Calculated properties

At the r²SCAN level, a defect pair of a Be atom occupying an Al lattice site and a vacant N site in w-AlN (most stable configuration of each charge state) (remark: not checked against measurements) shows a relaxation volume for q = +2, E$_F$ at the VBM of 3.4 Å^3, a relaxation volume in charge state +2 with the Fermi level at the conduction band minimum of 16.9 Å^3, a formation energy shift per percent of tensile biaxial (001) strain, q = +2, at E$_F$ = E$_V$ of 71 meV/%, a rate of change of the formation energy with uniaxial-stress tensile strain along [100], q = +2, Fermi energy at the valence band edge, lowest value over orientations of 14 meV/% and a strain coefficient of the formation energy (tension positive) for uniaxial loading along [100] with free lateral relaxation, most positive over orientations, charge +2, Fermi level at E$_V$ of 47 meV/%.
At the DD-r2SCAN level, a defect pair of a Ca atom occupying a Ga lattice site and a S atom occupying a N lattice site in wurtzite GaN (most stable configuration of each charge state) (remark: not checked against measurements) shows a relaxation volume ΔV$_{rel}$ of the 0 charge state of 22.2 Å^3, a slope of the defect formation energy versus biaxial strain in the (001) plane (tensile positive) for charge state 0 of -550 meV/% and a ∂E$_{form}$/∂ε for [100] uniaxial loading with free lateral relaxation, tensile strain positive, charge 0 of -185 meV/%.